DFT results

PdZn5, film with its surfaces parallel to the (010) planes, about 12 Å thick, with magnesium in place of the outermost zinc / OFR2 (remark: doubtful) / D(E) averaged from about 0.2 eV below to about 0.2 eV above EF 0.304 states/eV per atom
Ba6Zn3InGe4 (C2) / DFT (r2SCAN) / D_calc 5.289 g/cm^3 / ⟨dNN⟩ 2.965 angstrom / a-axis length 6.712 angstrom / lattice parameter b 20.00 angstrom / length of lattice vector c 6.711 angstrom / conventional unit-cell parameter β 96.60 °
InGa3Al2P6 (C2), neutral indium-on-aluminum antisite defect (InAl), 36-atom supercell, elemental reference states / DFT (r2SCAN) / E_form 0.91 eV
RbKBa4Bi2O10 (C2/m) / MACE-MPA-0 (machine-learned potential) / cell volume per atom 20.0 Å³ per atom
half-Heusler ScRhTe, palladium incorporated on the rhodium sublattice (PdRh), 1/8 substitution / DFT (r2SCAN) / a-axis length 6.296 angstrom / average bond length at the dopant site (8 nearest neighbors) 2.764 angstrom / volume change per atom 0.964 %
ordered Sn0.25Ge0.3125Si0.4375 (Cm), phosphorus incorporated on the silicon sublattice (PSi) (site 1 of 7), 1/14 substitution / DFT (r2SCAN) / ΔE_sub 0.27 eV
ordered BaSe0.5Te0.5(010) surface (Pmmn), 10.2 Å thick / TASK / electron affinity 1.09 eV
HgZn2Te3 (Cc) / DFT-PBEsol / aggregate shear-wave velocity VS 1.751 km s⁻¹ / ΘD (elastic) 187.9 K
Sr2PdIn2 (C2/m) / DFT-PBEsol / cell volume per atom 28.7 Å³ per atom
CrNi4(001) surface (I4/m), 5.2 Å thick / DFT (r2SCAN) / net magnetization 1.00 μ_B/atom
Hf3Ta4NbC8 (P2/m), scandium incorporated on the tantalum sublattice (ScTa) (site 1 of 3), 1/8 substitution / hybrid DFT (HSE06) / D(E) averaged from about 0.4 eV below to about 0.4 eV above EF 0.202 states/eV per atom
Nb3WMo2(010) surface (Cm), 8.0 Å thick / DFT-PBEsol / workfunction 3.93 eV
Pd2Au2Cu (C2/m) / DFT-PBEsol / Hill shear modulus 45.90 GPa / VRH Young's modulus 127.2 GPa / ν (Hill average) 0.385
VPd, film with its surfaces parallel to the (001) planes, about 12 Å thick, with cobalt in place of the outermost palladium / DFT (r2SCAN) / workfunction 4.55 eV
Rb2CaCdF6 (Fm-3m), indium incorporated on the cadmium sublattice (InCd), 1/4 substitution / DFT (LDA) (remark: doubtful) / total spin magnetic moment of the cell 0.000 Bohr magnetons / largest on-site spin moment 0.000 Bohr magnetons
MoCu4(110) surface (I4/mmm), 7.2 Å thick / hybrid DFT (HSE06) / calculated band gap 0.00 eV
NiAs-type PtSn, silver incorporated on the tin sublattice (AgSn), 1/16 substitution / DFT-PBEsol / a-axis length 4.113 angstrom / length of lattice vector c 5.448 angstrom / average bond length at the dopant site (6 nearest neighbors) 2.779 angstrom / volume change per atom -0.378 %
Mn5Si3-type pentatitanium trisilicide, bismuth incorporated on the titanium sublattice (BiTi) (8-fold site), 1/30 substitution / optPBE-vdW (remark: doubtful: it includes the strain energy of another functional's geometry) / ΔE_sub 4.60 eV
LaTaSi3(11-20) surface (P63/mmc), 6.2 Å thick / optB88-vdW / D(E) averaged from about 0.2 eV below to about 0.2 eV above EF 0.692 states/eV per atom
Rb3LaCl6 (R-3), neutral vacant rubidium site (VRb) (site 2 of 2), 30-atom supercell / DFT-PBEsol (remark: doubtful) / total spin magnetic moment of the cell 1 Bohr magnetons
TiVCrMn(110) surface (F-43m), 6.2 Å thick / DFT (LDA) (remark: doubtful: it includes the strain energy of another functional's geometry) / E_surf 3.54 J/m^2
Mg2Rh5AlB2 (P4/mbm), Ni substituting for Rh (4-fold site), 10% Ni / HSE03 / D(E) averaged from about 0.4 eV below to about 0.4 eV above EF 0.215 states/eV per atom
Ti3MnPt12 (P4/mmm), neutral vacant titanium site (VTi) (site 1 of 2), 32-atom supercell / DFT-PBEsol / D(E) averaged from about 0.4 eV below to about 0.4 eV above EF 0.625 states/eV per atom / spin polarization near EF 12.57 % / total spin magnetic moment of the cell 8.977 Bohr magnetons / largest on-site spin moment 3.941 Bohr magnetons
CsNa2TaSeS3 (Cm) / WC (remark: doubtful: it includes the strain energy of another functional's geometry) / alloy formation enthalpy from the I-42m parent compounds CsNa2TaS4 and CsNa2TaSe4 -1.488 meV/atom
corundum-type Ti2O3 (R-3c), V substituting for Ti, 1 in 16 / DFT (r2SCAN) / ΔE_sub 0.96 eV
AgAl, film with its surfaces parallel to the (100) planes, ~9 Å thick ({110} of the parent cubic lattice), outermost Al replaced by Ga / hybrid DFT (HSE06) (remark: doubtful) / D(E) averaged from about 0.2 eV below to about 0.2 eV above EF 0.345 states/eV per atom
Ba2CdTeO6 (Fm-3m), neutral cadmium-on-barium antisite defect (CdBa), 30-atom supercell / DFT (r2SCAN) (remark: doubtful: the cell's symmetry or starting geometry may have kept it from a lower structure) / average outward displacement of the defect's nearest neighbors -0.039 angstrom / largest displacement of a host atom 0.062 angstrom
CaAu6Ge2 (P4/mmm) / DFT (r2SCAN) / D(E) averaged from about 0.4 eV below to about 0.4 eV above EF 0.294 states/eV per atom
PtPd5Cu6 (C2/m) / DFT-PBEsol / D(E) averaged from about 0.4 eV below to about 0.4 eV above EF 1.178 states/eV per atom
B4As3P (P-43m) / hybrid DFT (HSE06) / D_calc 4.763 g/cm^3 / ⟨dNN⟩ 2.012 angstrom / a-axis length 4.706 angstrom / average bond length from P to its 4 closest atoms 1.985 angstrom / average bond length from As to its 4 closest atoms 2.056 angstrom
IrNiCu2Ag3 (Cm) / DFT (r2SCAN) / average bond length from Cu to its 12 closest atoms 2.698 angstrom / average bond length from Ag to its 12 closest atoms 2.754 angstrom
HfTiV2Ge2 (I4mm) / r2SCAN+SOC / D(E) averaged from about 0.4 eV below to about 0.4 eV above EF 0.560 states/eV per atom